Computed values

crystal; space group; case; functional; remark; formation energy [eV per atom]; experiment
Mg₆Se₅S; P6̄2m, #189; -; MACE-MPA-0 (machine-learned potential); -; -1.26; -
RhBaAsO₆; P3̄1c, #163; -; DFT-PBEsol; -; -1.58; -
NiMg₂Sr; Cmcm, #63; -; DFT (LDA); doubtful: it includes the strain energy of another functional's geometry; -0.09; -
C₈H₁₄O₆S₂; P1̄, #2; -; OFR2; doubtful: it includes the strain energy of another functional's geometry; -0.46; -
Pb₄PdCa; Cmcm, #63; -; BEEF-vdW; doubtful: it includes the strain energy of another functional's geometry; -0.23; -
Ti₆CSb; R3̄, #148; -; MACE-MPA-0 (machine-learned potential); -; -0.41; -
SnCdS; P2₁/m, #11; -; DFT-PBEsol; -; -0.20; -
NaCl-type SnSe; -; -; MACE-MPA-0 (machine-learned potential); -; -0.44; SnSe (Pnma): formation enthalpy = -21.7 kcal/mol, or -0.471 eV/atom (298 K, hot-zone calorimetry)
Sn₄SiGe₃; Pmm2, #25; -; DFT-HSE06; doubtful: it includes the strain energy of another functional's geometry; 0.11; -
MgLi₂Br₄; Cmmm, #65; -; DFT-HSE06; -; -1.71; -
Ag₅Co₆Ir; Cmmm, #65; -; DFT-PBEsol; -; 0.44; -
Ru₅NbGe₄; P4/mmm, #123; -; PET-OMat-S (machine-learned potential); -; -0.23; -
GaHg₂CuSe₄; Cm, #8; -; PET-OMAD-S (machine-learned potential); -; -0.29; -
PdK₂Br₆; R3̄, #148; -; PET-OMat-S+D3(BJ) (machine-learned potential); -; -1.24; -
AlGaBAs₂P; P1, #1; ordered, space group P1, 56% unlike pairs; DFT-r2SCAN; -; -0.26; -
Co₆MoTa; I4mm, #107; -; GAM; -; 0.16; -